Within spin-polarized r2SCAN+rVV10 on geometries relaxed without spin, a shorted metal-ferroelectric-metal structure of Pca2_1 Hf0.5Zr0.5O2(001) with Ti-terminated TiN(111) as top and bottom electrodes (8 cation planes thick, ordered alloy, rock-salt TiN strained to fit the film, abrupt single-domain model, polarization counted from cubic fluorite, with 1/2 N added for each outermost cation at its top interface, polarized away from the top interface) (remark: the same calculation in HSE06 missed its lab check; the film became distorted at an interface) is found to have an electron barrier height for polarization directed toward the interface of 0.37 eV. Within r2SCAN molecular dynamics, a struck Se lattice atom in WSe2 (2H polytype, bonded to 3 W, 150-atom cell at 0 K, at r2SCAN+rVV10's lattice, kicked about 3° off [000-1], 128° from pointing at a bonded neighbour, on a line that passes 0.2 Å from the W atom 4.9 Å ahead) (remark: not checked against measurements; from the kinematics of one head-on collision with a free atom) is found to have a threshold Xe ion energy for any lasting displacement damage of 47.8 eV and an electron beam energy threshold for any lasting displacement damage of 871 keV. CH2CCH2 at Ni-terminated Ni2Si(100) (δ phase, b < a < c axis convention) precovered by 1.9 Cl per nm² (1.05 nm² cell) was studied in rev-vdW-DF2 (remark: this method missed its lab check on clean surfaces; the layer rearranges into a higher form than its reference, and a lower one may exist), where its ΔE_ads (negative for stable adsorption) equals -1.48 eV and its adsorption energy difference from the bare surface (positive if weaker) equals 0.27 eV. A Zn atom (bonded to 3 O; to 4 O without the defect; 3.92 Å from the defect) at an O vacancy holding one H (charge -1; as H on metal; the missing O was bonded to 3 Zn; nearest metals Zn at 1.7 Å, Zn at 1.7 Å, Zn at 2.8 Å, Zn at 3.1 Å and In at 3.1 Å) in amorphous oxide of In and Zn in the atomic ratio 1:2 was studied in DFT-r2SCAN (remark: such values missed their lab check; a learned potential made the glass; it may ionize in a larger cell; metals trap two of the electrons, and in HSE06 such forms are almost never as stable as charge +1; includes a lasting rearrangement of the glass), where its C_Q (e²qQ/h) of ⁶⁷Zn equals 50.6 MHz and its EFG asymmetry parameter η equals 0.54. Within HSE06 on r2SCAN geometries, an O atom (bonded to 1 In, 1 Ga and 2 Zn; 3.22 Å from the defect) at an O vacancy (charge 0; the missing O was bonded to 2 In and 1 Zn; nearest metals Zn at 1.3 Å, In at 2.1 Å, In at 2.2 Å, Ga at 2.9 Å and Ga at 3.0 Å) in amorphous In-Ga-Zn oxide (In:Ga:Zn = 2:1:3) (remark: such values missed their lab check; a learned potential made the glass) is found to have a ¹⁷O C_Q of 2.20 MHz. Within B3LYP-D4/C-PCM, the intermediate that forms when the F⁻ ion cleaves the Ge–Sn bond of an aqueous GeH2(OH)-SnH3 cluster representing GeSn (3 further explicit waters, etchant at 1 mol/L, direct path with no adduct; at this point: with the bond broken and a new group on the center) is found to have a Ge–Sn distance to the leaving group of 4.411 Å and a ∠(new ligand–central atom–leaving group) of 124 deg. Within r2SCAN+rVV10//rev-vdW-DF2, adsorbed HF on Ru(0001) with preadsorbed F at 11.8 atoms/nm² (1.02 nm² cell) (remark: the same calculation in rev-vdW-DF2 missed its lab check on clean surfaces; an adsorbed state may be short-lived) is found to have a ΔE_ads (negative for stable adsorption) of -0.72 eV. Within DFT-r2SCAN, C-on-O substitutional defect near the amorphous HfO2/amorphous InGaZn4O7 heterointerface (3.7 Å into the amorphous InGaZn4O7 from interface 1) (remark: one site in one model; a metastable level in HSE06; the glass itself may hold the carrier; a nearby site is lower; a lower state of another sort isn't counted; includes a wider rearrangement of the stack; the same calculation in HSE06 missed its lab check) is found to have an ε(+6/+5) − E_VBM, a-InGaZn4O7 of 1.20 eV.